Calculated properties

Crystal, Space group, System, Method, Remark, Result
"indium zinc oxide (amorphous, 1 In per 5 Zn)", -, "O atom (bonded to 4 Zn; 3.21 Å from the defect) at an O vacancy (charge 0; the missing O was bonded to 1 In and 3 Zn; nearest metals Zn at 1.6 Å, Zn at 1.7 Å, In at 2.2 Å, Zn at 2.6 Å and Zn at 3.1 Å)", LAK on r²SCAN geometries, such values missed their lab check; a learned potential made the glass, ¹⁷O QCC (C_Q) -1.99 MHz
interstitial H near the interface of amorphous Al2O3 on amorphous InGaZn4O7, -, "1.5 Å into the amorphous Al2O3 from interface 2, bonded to 1 O at charge +1, bonded to 2 In at charge -1", HSE06 hybrid DFT, one site in one model; its depth differs with its charge, "total spin magnetization in charge state -1 0.00 μ_B; distance from the H atom to its nearest bonded neighbor, In, in the -1 charge state 1.887 Å; intrinsic atomic orbital charge, H atom, q = -1 -0.22 e"
a 5-atom Au cluster on W(110), -, unreacted with the surface, r²SCAN+rVV10, this method missed its lab check, energy of the heaped or upright form less the flat-lying form 0.74 eV
"GaN (wurtzite), Mg content 16.7% and Zr content 16.7% of cation sites", -, "stress-free, one quasi-random Ga32Mg8Zr8N48 cell, uniform polarization reversal through the layered hexagonal structure", DFT-LDA, not checked against measurements, "polarization switching barrier 215.2 meV per formula unit; energy offset of the reversed-polarization state from the starting state, without dopant migration -1.8 meV per formula unit; ½ΔP on switching, c-axis component 120.6 μC/cm2"
"4H-SiC:Sb (P63mc, [Sb] = 1.0×10²¹ cm⁻³, 2.08% of Si sites)", -, "periodic array of neutral dopants, site beside 4 C (hexagonal), at the undoped r2SCAN lattice, site symmetry 3m, no spin-orbit coupling", r2SCAN meta-GGA, "the same calculation in HSE06 missed its lab check; another form is close in energy, and other methods may prefer it", Fermi energy referenced to the VBM 2.913 eV; electron optical effective mass 0.431 m_0; unscreened free-carrier plasma energy 1.80 eV
amorphous In-Ga-Zn-O (In:Ga:Zn = 1:3:6), -, nearest metal to an H on metal at an O vacancy holding two H (charge 0), r²SCAN ΔSCF, not checked against measurements; a learned potential made the glass; some sites include a lasting rearrangement of the glass, average Ga 2p chemical shift at 4 gallium sites from the mean gallium binding energy in the defect-free film 0.10 eV; lower end of the range of Ga 2p binding-energy shifts ΔEb at 4 Ga sites (zero at the Ga mean of the film without defects) -0.25 eV; Ga 2p BE shift vs. the defect-free film's Ga mean (highest of 4 sites occupied by Ga) 0.51 eV; 1σ spread of the Ga 2p core-level binding-energy shift over 4 sites where that atom is Ga 0.31 eV
low-density amorphous structure of InGaZnO₄ at 5.24 grams per cubic centimetre, -, "Zn atom (bonded to 4 O; 2.51 Å from the defect) at interstitial H (charge -1; as H on metal; nearest metals In at 1.8 Å, Zn at 2.0 Å, Zn at 2.4 Å, Zn at 2.5 Å and In at 3.2 Å)", HSE06 on r²SCAN geometries, such values missed their lab check; a learned potential made the glass; usually not the lowest form at this charge, ⁶⁷Zn NMR quadrupolar coupling parameter C_Q 16.2 MHz
amorphous indium zinc oxide (In:Zn = 5:1 in atomic ratio) with interstitial hydrogen, -, "charge -1, with H bonded to Zn at 1.69 Å, In at 1.98 Å, and 2.57 Å from the nearest O", r2SCAN meta-GGA, a learned potential made the glass; this method's wavenumbers just missed their lab check, highest harmonic wavenumber of H 1322 cm-1; net atomic charge of H from Bader analysis -0.44 e
clean TiN(100), -, "WCl5 adsorbed, 1.16 nm² cell, gas at 10 Pa", transition-state theory on optB88-vdW//r²SCAN+rVV10, not checked against measurements, "log10 of the equilibrium fractional coverage by the intact molecule at 250 °C, ignoring reactions 0.0"
sinoite (Si₂N₂O), -, "vacancy–H complex (V(N)–Hᵢ), charge +1, spin 1/2, about C1 symmetry, nucleus: Si with 1 O at 1.60 Å and 2 N at 1.69 to 1.71 Å, with the most spin", DD-PBE0 on HSE06 geometries, this charge is never the stable one, spin density integrated over the atom's Voronoi cell 0.258 electrons
aqueous Si-O scission with F⁻ as the etching species (SiF₃-OSi(OH)₃ cluster for SiO₂), -, "3 further explicit waters, etchant at 1 mol/L, associative path", DLPNO-CCSD(T)/CBS//B3LYP-D4 plus ωB97M-V/SMD solvation, this method missed its lab check, activation free energy at 25 °C (largest rise from the reactants or any earlier minimum) 57.0 kJ mol⁻¹; per-bond log10 TST rate (rate in s⁻¹) for 1 M etchant at T = 25 °C 2.8
5-atom tantalum cluster supported on bare β-Mo₂N(001), -, unreacted with the surface, r²SCAN+rVV10, this method missed its lab check; rests on an intact structure that is metastable against reacting with the surface; the slab's magnetism may be an artefact, energy of the heaped or upright form less the flat-lying form -0.13 eV
a-HfO₂ (6.7 OH/nm²), -, "reaction [C3H7O]* + HfCp(NMe2)3 → NMe2* + [C3H7O]Hf(C5H5)(NMe2)2 (HfCp(NMe2)3 = (cyclopentadienyl)tris(dimethylamido)hafnium) at a full inhibitor layer of isopropanol (bound by iPrOH + OH* → C3H7O* + H2O; 5.0 per nm²), less one molecule per cell,, 1.19 nm² cell, gas at 10 Pa", transition-state theory on ωB97M-V//r²SCAN+rVV10, "not checked against measurements; from a constrained structure, not a true saddle; one patch of a glass that a learned potential made; the final products' energy is unknown; with estimated vibrations", "log10 of the net rate per site in s⁻¹ at 150 °C, ignoring competing reactions -44.0; log10 of the net rate per site in s⁻¹ at 250 °C, ignoring competing reactions -37.0; log10 of the net rate per site in s⁻¹ at 350 °C, ignoring competing reactions -32.2"
isolated system of one neutral yttrium atom and one neutral barium atom, -, "lowest electronic state found, relative to the separate atoms", scalar-relativistic MP2, not checked against measurements, pair interaction energy at an interatomic distance of 2.8 Å 0.547 eV
amorphous In-Ga-Zn-O (In:Ga:Zn = 1:3:2), -, "Ga atom (bonded to 4 O; 3.87 Å from the defect) at an O vacancy holding two H (charge 0; as two H on metals; the missing O was bonded to 2 In and 1 Ga; nearest metals In at 1.8 Å, Ga at 1.8 Å, In at 2.3 Å, Ga at 3.1 Å and Ga at 3.2 Å)", LAK on r²SCAN geometries, "such values missed their lab check; a learned potential made the glass; the sign means little, as η is near 1", ⁷¹Ga QCC (C_Q) -19.0 MHz
gas-phase reaction [TaF5]2 → 2 TaF5, -, -, a collision-limit estimate on PBE0-D3(BJ), not checked against measurements, log10 of the upper limit to the high-pressure-limit rate constant (s⁻¹) at 200 °C 9.1; log10 of the upper limit to the high-pressure-limit rate constant (s⁻¹) at 300 °C 10.7; log10 of the upper limit to the high-pressure-limit rate constant (s⁻¹) at 400 °C 11.9
amorphous In-Ga-Zn oxide (In:Ga:Zn = 10:1:1), -, "H atom (neighbours In at 1.84 Å (which has 4 O), In at 2.05 Å (6 O); nearest O at 2.36 and 2.69 Å) at an O vacancy holding one H (charge +1; as H on metal; the missing O was bonded to 4 In; nearest metals In at 2.1 Å, In at 2.2 Å, In at 2.3 Å, In at 2.6 Å and In at 3.5 Å)", LAK on r²SCAN geometries, "such values missed their lab check, which had only other elements; a learned potential made the glass", ²H QCC (C_Q) 0.062 MHz; quadrupolar asymmetry parameter ηQ 0.17
GaN, -, "Ni interstitial (Niᵢ), charge +1, spin 1/2, about Cs symmetry, nucleus: N with 4 Ga at 1.94 to 2.07 Å and 1 Ni at 1.98 Å, 1.98 Å from the atom with the most spin, mean of 2 alike", r²SCAN on HSE06 geometries, -, e²Qq/h (¹⁴N) 1.01 MHz; spin density integrated over the atom's Voronoi cell 0.042 electrons
AlSc, "Pm3̄m, No. 221", hydrogen trapped by the scandium vacancy, PBEsol on rescaled r²SCAN geometries, not checked against measurements, log10 of the vacancy-to-host-atom ratio at which half of the hydrogen is trapped at 100 °C -1.6; log10 of the vacancy-to-host-atom ratio at which half of the hydrogen is trapped at 400 °C -1.3; log10 of the vacancy-to-host-atom ratio at which half of the hydrogen is trapped at 800 °C -1.1
isolated system of one neutral silicon atom and one neutral zinc atom, -, lowest electronic state found, scalar-relativistic r²SCAN, -, energy of the second-lowest electron configuration found relative to the lowest at r = 1.2 Å 0.57 eV; energy of the second-lowest electron configuration found relative to the lowest at r = 1.3 Å 0.87 eV
Ir(111) with a quarter monolayer of O adsorbed at fcc hollows in a (2×2) pattern, -, "C atom (in C10H28N5Ta; bonded to 3 H and N; one of 9 alike) of reacted Ta(NMe2)5 (split into C10H28N5Ta (on Ir and O) and 2 × H (on Ir)), coverage 0.98 per nm²", r²SCAN on r²SCAN+rVV10 geometries, other products may be lower, "C Bader charge (ground state) 0.28 e; q_Bader(C) with the core hole (hole charge included) -0.80 e; ΔN_Bader of the adsorbate (core-hole state minus ground state, overestimates charge transfer) 0.45; highest minus lowest initial-state C 1s core-level shift (CLS) among like atoms 0.55 eV"
Zn in place of one Rh atom 4.3 Å below the Rh(111) surface, -, -, rev-vdW-DF2, -, vertical offset of Zn above the highest atoms of the clean substrate -4.35 Å; Zn displacement from the ideal lattice site 0.01 Å; distance from the zinc atom to its nearest rhodium neighbor 2.69 Å; QTAIM charge of Zn 0.45 e; maximum host-atom displacement 0.03 Å
interstitial H in amorphous In-Ga-Zn oxide (In:Ga:Zn = 3:1:2), -, mean over samples, HISS + transition-state theory with r²SCAN prefactors, "a learned potential made the glass; the activation energy is too high, to judge by measurements", "log₁₀(D / cm² s⁻¹) at 100 °C for EF = E_CBM, including trapping at q = -1 -18.4; log₁₀(D / cm² s⁻¹) at 200 °C for EF = E_CBM, including trapping at q = -1 -14.8; log₁₀(D / cm² s⁻¹) at 300 °C for EF = E_CBM, including trapping at q = -1 -12.5; log₁₀(D / cm² s⁻¹) at 400 °C for EF = E_CBM, including trapping at q = -1 -10.8"
non-crystalline Al₂O₃ layer over a non-crystalline SiO₂ underlayer, -, Al atom (bonded to 4 O at 1.70 to 1.85 Å; 4.4 Å from the defect's centre; 1.2 Å into the amorphous Al2O3 from the interface) at interstitial H (charge +1; 0.4 Å into the amorphous Al2O3 from the interface) in a stack, PBEsol ΔSCF on HSE06 geometries, atoms' shifts narrowly missed their lab check; one small model of the interface; the frozen core made Al's shifts 12% off in test molecules, "ΔEB(Al 2p) referenced to the average line position inside the a-Al₂O₃ layer without the defect 0.67 eV; aluminum 2p chemical shift excluding final-state screening, referred to the average photoemission line inside the amorphous Al₂O₃ film without the defect 0.54 eV; Al 2p CLS, screening part (ref. mean line inside defect-free a-Al₂O₃) 0.13 eV"
Hf monovacancy in a freestanding 1T-phase HfS₂ monolayer, -, -, HSE06 hybrid DFT, one charge is never the lowest in HSE06 (negative U); such values missed their lab check, (-/2-) charge transition level above the VBM 1.37 eV; (-/2-) charge transition level below the CBM 0.82 eV; vacuum-aligned ε(-1/-2) -5.69 eV
4H-SiC, -, "Al–H complex (Al(Si)–Hᵢ), 4H polytype, charge 0, Cs symmetry, local vibrational mode: the highest of 4, mainly a stretch of C-H", r2SCAN meta-GGA, -, fraction of the mode's kinetic energy localized on the defect's H atom 0.93; kinetic energy fraction of the mode localized on a C neighbor at 1.10 Å from the defect H 0.07; angle between the c axis and the displacement of the defect H atom 23 deg
diamond (C), -, "substitutional Ni (NiC), in its lowest form at each charge", DD-r²SCAN, -, "elastic dipole P at charge -1, Fermi level at the valence band maximum, with Pij = P δij (positive for expansion of the host) 26.2 eV"
CH₂NH₂(ads) → CH₂(ads) + NH₂(ads) on TaSi₂(101̄2) with Si termination, -, -, harmonic transition-state theory on RPBE//rev-vdW-DF2, the surface itself rearranges, base-10 logarithm of the per-site reverse rate constant in s⁻¹ at 300 °C and unit coverages -2.5
cuprite Cu₂O, -, "diffusion of interstitial Zn, path: the lowest for long-range travel, charge 0", DFT (PBEsol), not checked against measurements, migration energy barrier 0.71 eV
AlN, P63mc, "ordered alloy with Ga on 1 of 4 Al sites, wurtzite structure, neutral Al3GaN4 cell of symmetry P3m1, Ga fills whole (0001) planes", r2SCAN meta-GGA, -, average lattice parameter a referred to the host unit cell 3.125 Å; average c-axis length normalized to the host unit cell 5.037 Å; (V_alloy − V_host) per Ga atom 2.1 Å³
the third transition state in the aqueous cleavage of the Si-Si bond of Si(OH)2F-SiH3 (a cluster model of silicon) by F⁻, -, "3 further explicit waters, etchant at 1 mol/L, associative path; at this point: H transfer", ωB97M-V/SMD//B3LYP-D4, -, IAO-derived charge of the silicon center 2.02 e; leaving-silicon IAO charge -0.10 e
wurtzite Zn₀.₆₇Mg₀.₃₃O with 4.17% Na on the cation sublattice compensated by V_O on 2.08% of O sites, -, "stress-free, one quasi-random Zn30Mg16Na2O47 cell", r2SCAN meta-GGA, not checked against measurements, static dielectric tensor component ε11 = ε22 at constant strain (3 ∥ c) 7.16; static dielectric constant along c at fixed strain 8.45